Compound; Space group; System; Functional; Remark; E_surf [J/m²]; observed
BeHgS2; Pmn21; (010) surface, 15.3 Å film; DFT (r2SCAN); -; 0.3; -
(010)-oriented orthorhombic KCNS surface; -; 13.1-Å-thick slab; DFT-LDA; doubtful: it includes the strain energy of another functional's geometry; 0.3; -
(11-20)-oriented ordered In0.5Ga0.5P surface; P3m1; 8.0-Å-thick slab; DFT (PBEsol); -; 0.6; -
Co2PtNi3 intermetallic; Amm2; (010) surface plane, 7.7-Å-thick slab; PET-OMat-S (machine-learned potential); -; 2.3; -
Mg2PtAg3O6; C2/m; (010) surface, 13.8 Å film; DFT (PBEsol); -; 0.9; -
La3Pt2Ge4 (lanthanum platinum germanide); C2/m; (010) surface plane, 6.5-Å-thick slab; r2SCAN+D3(BJ)-ATM; doubtful: it includes the strain energy of another functional's geometry; 1.4; -
SrZn2; P63/mmc; (11-20) surface, 8.7 Å film; HSEsol; doubtful: it includes the strain energy of another functional's geometry; 0.8; -
BaLaAgS3 (barium lanthanum silver sulfide); P21/m; (010) surface plane, 8.5-Å-thick slab; vdW-DF2; doubtful: it includes the strain energy of another functional's geometry; 0.8; -
Cs2GeF2Cl4; I4/mmm; (100) surface, 14.0 Å film; hybrid DFT (HSE06); -; 0.1; -
(11-20)-oriented Sc3GeS2 surface; P-3m1; 5.6-Å-thick slab; hybrid DFT (HSE06); doubtful: it includes the strain energy of another functional's geometry; 1.3; -
Tl2ZrBr6 (thallium zirconium bromide); C2/m; (110) surface plane, 11.9-Å-thick slab; DFT (PBEsol); doubtful: the cells may differ in a second way, such as a distortion that only some of them made, so their differences needn't come from the stated change; 0.0; -
LiCrSe2 (lithium chromium selenide); P-3m1; (10-10) surface plane, 9.5-Å-thick slab; r2SCAN+rVV10; -; 0.9; -
ScAu3; Pmmn; (100) surface, 4.8 Å film; DFT (PBEsol); -; 1.1; -
Sc3Zn7Ga2 intermetallic; C2/m; (100) surface plane, 8.5-Å-thick slab; MACE-MPA-0 (machine-learned potential); -; 1.1; -
TiIrZnGa intermetallic; F-43m; (110) surface plane, 6.5-Å-thick slab; WC; doubtful: it includes the strain energy of another functional's geometry; 1.6; -
BaNiZnAs2 (barium nickel zinc arsenide); I-4m2; (100) surface plane, 4.1-Å-thick slab; DFT (PBEsol); -; 0.7; -
YNiIn2; Cmcm; (001) surface, 10.9 Å film; DFT (r2SCAN); -; 1.4; -
RbHgBr3; C2/m; (001) surface, 20.4 Å film; DFT (r2SCAN); -; 0.1; -
(100)-oriented ordered Cd0.2Hg0.8Se0.2Te0.8 surface; Imm2; 9.1-Å-thick slab; DFT (r2SCAN); -; 0.2; -
CaO; P63/mmc; (11-20) surface, 9.9 Å film; rigid-ion Morse (force field); -; 0.8; CaO (Fm-3m): mean surface energy 1.31 J/m² (heat of solution)
(11-20)-oriented AlB3As4 surface; R3m; 7.0-Å-thick slab; DFT (r2SCAN); -; 0.9; -
(001)-oriented Ti2GeO6 surface; P42/mnm; 8.8-Å-thick slab; r2SCAN+D3(BJ)-ATM; -; 2.1; -
TiNbO4 (titanium niobium oxide); Pmma; (100) surface plane, 3.9-Å-thick slab; N12; doubtful: it includes the strain energy of another functional's geometry; 0.4; -
CsCuF3 (cesium copper fluoride); P4/mbm; (101) surface plane, 6.7-Å-thick slab; CHGNet 0.3.0 (machine-learned potential); -; 0.2; -
BiSb3Te6; Imm2; (100) surface, 6.5 Å film; DFT (PBEsol); -; 0.3; -
(11-20)-oriented Ti4GeC2Bi surface; P-6m2; 6.3-Å-thick slab; PET-OMat-S (machine-learned potential); -; 1.7; -
Mg3Y3RhPd2 intermetallic; P-62m; (10-10) surface plane, 12.6-Å-thick slab; r2SCAN+D3(BJ)-ATM; -; 1.3; -
CaNi2Cu4 intermetallic; I4/mmm; (100) surface plane, 9.3-Å-thick slab; N12; doubtful: it includes the strain energy of another functional's geometry; 1.4; -
Mg4Ag3 intermetallic; I4/mmm; (100) surface plane, 8.3-Å-thick slab; DFT (r2SCAN); -; 1.1; -
Rb2LiVS4 (rubidium lithium vanadium sulfide); Fddd; (010) surface plane, 9.8-Å-thick slab; DFT-LDA; doubtful: it includes the strain energy of another functional's geometry; 0.3; -
Pb3Zn2S2Te3; Cm; (010) surface, 4.1 Å film; r2SCAN+rVV10; doubtful: it includes the strain energy of another functional's geometry; 0.3; -
BaAg5Zn2 intermetallic; Immm; (010) surface plane, 3.8-Å-thick slab; WC; doubtful: it includes the strain energy of another functional's geometry; 1.1; -